DFT results

Sc$_{2}$MgPt$_{4}$Ga intermetallic [#123] | r2SCAN | states at the Fermi level: 0.35 per eV per atom